* Pb5 S4 Te1 (space group I4/m), neutral vacancy on the lead sublattice (VPb) (next to 4 S and 2 Te), 30-atom host supercell: DFT-PBEsol average outward movement of the atoms coordinating the defect site 0.028 Å, maximum atomic displacement in the host lattice 0.365 Å
* La2 Nb1 O8 Ta1 (space group P2), neutral vacancy on the lanthanum sublattice (VLa) (site 2 of 2), 24-atom host supercell: DFT (r2SCAN) average outward movement of the atoms coordinating the defect site 0.141 Å, maximum atomic displacement in the host lattice 0.277 Å